DFT results

Compound & Case & Theory & Remark & ΔE of incorporation (negative = energetically favorable) [eV] \\
\hline
adsorbate-free As-terminated Si(001) surface with 2×1 periodicity & reaction Bi (adatom) + As (top layer) → Bi (top layer) + As (adatom) (incorporation of an adatom), 2.36 nm² surface cell & RPBE//r2SCAN+rVV10 & not checked against measurements & 0.57 \\